Compound	Space group	Case	Functional	Remark	Result
SiO2 on the polar faces of 4H-SiC	-	Si atom (bonded to 1 O at 1.61 Å, 2 C at 1.86 to 1.88 Å and 1 Si at 2.17 Å; bonded to the added Si; 0.6 Å into the 4H-SiC from the interface at the Si face (0001) of 4H-SiC) at Si on C's site (charge 0; 1.1 Å into the 4H-SiC from the interface at the Si face (0001) of 4H-SiC) in a stack	HSE06 ΔSCF	atoms' shifts narrowly missed their lab check; one small model of the interface; the frozen core made Si's shifts 12% too large in test molecules	core-level Si 2p binding-energy shift (relative to the mean line inside the 4H-SiC without the defect) -0.10 eV
SiH3(NiPr2) adsorbed on a free monolayer of MoS2	-	coverage 0.72 per nm², intact	r2SCAN+rVV10	-	net Bader charge on the adsorbate 0.00 e; vacuum level shift on adsorption 0.23 eV
gas-phase dissociation HfMeF3 → HfF3 + CH3	-	-	B2GP-PLYP-D3(BJ)//ωB97X-D3(BJ)	not checked against measurements	bond dissociation energy at 0 K 3.40 eV
gas-phase reaction B(SiMe3)3 → B(SiMe3)2 + SiMe3	-	-	a collision-limit estimate on ωB97M-V//PBE0-D3(BJ)	not checked against measurements	log10 of an upper bound on the high-pressure rate constant in s⁻¹ (200 °C) -18.2; log10 of an upper bound on the high-pressure rate constant in s⁻¹ (300 °C) -11.4; log10 of an upper bound on the high-pressure rate constant in s⁻¹ (400 °C) -6.6
thermal Rh ALD (precursor: Rh(COD)Cp, reactant: H2O, substrate: Rh(211))	-	doses: 10 Pa for 2 s then 100 Pa for 10 s, with 5 s purges, cod: 1,5-cyclooctadiene	a mean-field microkinetic model on rev-vdW-DF2 (worse than guessing on published processes)	this model missed its lab check; every site acts as a step edge in the model; the precursor already loosens a ligand as it lands; the model has no sink for the precursor's carbon, so any that stays limits growth; self-limited growth	net Rh growth per cycle (300 °C) 1.5 atoms/nm²; net Rh growth per cycle (400 °C) 1.4 atoms/nm²
the aqueous cleavage of the P-F bond of [PH(O)2-F]⁻ by OH⁻	-	3 further explicit waters, etchant at 1 mol/L, direct path with no adduct	ωB97M-V/SMD//B3LYP-D4	this method missed its lab check; the change with temperature is unreliable; continuum solvation is poor at so high a charge	Gibbs energy barrier at 80 °C (largest rise from the reactants or any minimum reached first) 91.0 kJ/mol; log10 of the Eyring rate per bond in s⁻¹ (80 °C, 1 mol/L of etchant) -0.6
C	Fd-3m	interstitial Pd, using elemental reference phases for the atomic chemical potentials	r2SCAN with HSE06 band edges	a lower state may be missing; not converged with the cell's size; not checked against measurements	formation energy with Fermi level in mid gap 21.85 eV; most stable charge with Fermi level in mid gap 0.00 e
TaSi2	P6222	stoichiometric crystal	RPBE + transition-state theory with r2SCAN vibrations	the same calculation in r2SCAN missed its lab check on diffusion in compounds; a lower path may exist	Arrhenius activation energy at 300 °C of the net-transport (not tracer) diffusivity of Si (in the basal plane) 2.24 eV; log10 of the net-transport (not tracer) diffusivity of Si in cm²/s at 100 °C (in the basal plane) -32.2; log10 of the net-transport (not tracer) diffusivity of Si in cm²/s at 300 °C (in the basal plane) -21.6; log10 of the net-transport (not tracer) diffusivity of Si in cm²/s at 400 °C (in the basal plane) -18.7
monoclinic HfO2	P2_1/c	vacancy on the O sublattice complexed with Sn at the Hf position, oxygen site having 3 hafnium neighbours, mean distance 2.08 Å, excess of spin-up over spin-down worth 1 μB at charge +1 and 0 μB at charge 0	r²SCAN	one charge is never the lowest (negative U); such energies were too low in their lab check	vertical emission energy if radiative (electron capture at charge +1) 1.31 eV; vertical photoionization energy (electron release from charge 0) 3.87 eV
ordered Hf0.5Zr0.5O2	Pc	Y at the Zr position, polar orthorhombic phase, Hf and Zr in alternate (001) planes, charge -1, atom: O with 1 Hf at 2.05 Å, 1 Zr at 2.08 Å and 1 Y at 2.15 Å, 2.2 Å from the defect	HSE06 ΔSCF on r2SCAN geometries	such values missed their lab check	core-level O 1s binding-energy shift (relative to the same site in the perfect crystal) -0.45 eV; core-level O 1s binding-energy shift (relative to the mean over O's sites in the perfect crystal) -0.68 eV
wet-etch step in which OH⁻(aq) cleaves the Zn-O bond of Zn(OH)(H2O)2-OZn(OH)(H2O)2 (a cluster standing in for IGZO, ITO or another oxide of In, Ga, Zn or Sn)	-	3 additional explicit water molecules, 1 M etchant, hydrolysis	r2SCAN-D4/SMD//B3LYP-D4	this method missed its lab check; the change with temperature is unreliable; the metal has fewer neighbors than in many solids, so may react far more easily than its film; the metal may hold too few waters; ωB97M-V's barriers on metals are below measured ones; forms with a further bridge, which can be much lower, were left out	log10 of the Eyring rate per bond in s⁻¹ (80 °C, 1 mol/L of etchant) 6.8
Cl atom loss from gaseous RhFCl2 to form RhFCl	-	-	r2SCAN-D4//ωB97X-D3(BJ)	not checked against measurements	bond dissociation energy at 0 K 2.59 eV
diamond cubic Si	Fd-3m	interstitial Co complexed with a substitutional B impurity, charge 0, spin 1, about C3v symmetry, nucleus: Si with 4 Si at 2.36 to 2.41 Å and 1 Co at 2.44 Å, 2.44 Å from the atom with the most spin, mean of 3 alike	PBEsol on HSE06 geometries	-	net spin on the atom (in its Voronoi cell) 0.048 electrons
(In, La)-codoped w-AlN with In on 12.5% and La on 12.5% of cation sites	-	unstressed, disorder represented by a single Al36In6La6N48 quasirandom cell	LDA	not checked against measurements	lattice constant a 3.239 Å; lattice constant c 5.174 Å
loss of one I atom from adsorbed CoI2 to the surface, forming CoI* and I*, on Si-terminated CoSi2(111)	-	-	RPBE//rev-vdW-DF2	-	activation barrier from the adsorbed reactant 0.30 eV
AlMeCl2 adsorbed on bare TiN(100)	-	coverage 0.86 per nm², intact	rev-vdW-DF2	the same calculation in r2SCAN+rVV10 missed its lab check; counts from the monomer, though the vapour can be largely dimers	adsorption energy (negative if bound) -2.36 eV